* aluminium (Al) (Fm-3m), decohesion at a (111) layer of gallium atoms substituting for aluminum, gallium sheet concentration 3.63/nm², equivalent to 1 in every 4 primitive planar cells, neutral supercell, split at an interlayer distance of 2.30 Å: r2SCAN+rVV10 on r2SCAN geometries (remark: not checked against measurements) change in the rigid work of separation per Ga atom (from the pure crystal's) -0.24 eV, peak traction (in rigid separation, estimated at r2SCAN's peak opening) 12.8 GPa, relative change in the peak traction (from the pure crystal's, estimated at r2SCAN's peak opening) -8.4 %